Calculated properties

Compound & Symmetry & Case & Method & Remark & Result \\
\hline
MgZn$_{4}$S$_{5}$ & R3m & - & PBEsol & - & lowest ω$_{opt}$(Γ) (< 0 if imaginary) 44.22 cm⁻¹; average ε$_{∞}$ 5.641; lattice thermal conductivity at 300 K, averaged over x, y and z 18.78 W m⁻¹ K⁻¹; κ$_{ph}$(300 K) perpendicular to the c axis 21.45 W m⁻¹ K⁻¹; orientation-averaged phonon thermal conductivity at 300 K for isotopically pure material 19.91 W m⁻¹ K⁻¹; mean long-wavelength refractive index 2.375 \\
TiV$_{2}$TaC$_{4}$ & R3m & - & r2SCAN+SOC & - & volume 9.8 Å³/atom \\
magnesium aluminum oxide spinel & Fd-3m & [111] axis strained by -4.5%, remaining dimensions unchanged & r²SCAN & - & theoretical direct gap E$_{g}$,dir 6.393 eV \\
Mg$_{2}$SO & Cmmm & - & MACE-MPA-0 (machine-learned potential) & - & volume 18.0 Å³/atom \\
AgCuSc$_{2}$S$_{4}$ & I-42m & - & r2SCAN+D3(BJ) & - & ε$_{s}$ 9.8 \\
YRh$_{2}$GaBC & Fmm2 & - & PBEsol+DMFT & - & max. long-lived d moment (PM state) 0.055 μB; largest instantaneous d-shell magnetic moment 1.208 μB; ratio of the quasiparticle effective mass to the band mass 1.095 \\
As$_{2}$BiCsZn$_{4}$ & P4/mmm & -2% uniaxial strain along [001] & r²SCAN & without LO-TO splitting & ω$_{max}$(Γ) 215 cm⁻¹ \\
MgInAlO$_{4}$ & Imma & - & r²SCAN & - & m$_{h}$* (harmonic average over directions) 1.441 m_e \\
Hf3TaC4 & P4/mmm & - & HSE06 & - & theoretical band-gap energy 0.00 eV \\
Mg3Nb2O8 & R-3m & on the lattice of Mg3V2O8 & HSE06+BSE & - & binding energy of the first direct exciton 1.772 eV; lowest dipole-allowed exciton energy 4.680 eV; index of refraction n at a wavelength of 589 nm accounting for electron-hole attraction 1.956 \\
Sb$_{3}$AsO$_{4}$F$_{4}$ & P1 & - & r2SCAN+D3(BJ) & - & D$_{calc}$ 4.727 g/cm^3; lattice parameter a 5.277 Å; cell parameter along the b axis 6.457 Å \\
La$_{5}$Ag & P4/mmm & (110) biaxial strain, ε = +2% & HSE12s & without LO-TO splitting & ω$_{max}$(Γ) 94 cm⁻¹ \\